Calculated properties

Compound; Space group; Theory; Result
C11H10O2; P-1, No. 2; r2SCAN+rVV10; "energy above the convex hull 161 meV/atom; atomization energy per atom 5.15 eV atom⁻¹; D_calc 1.43 g/cm³"
Sr4Al3Sn; Pmm2, No. 25; r²SCAN; density of states at the Fermi level 0.59 per eV per atom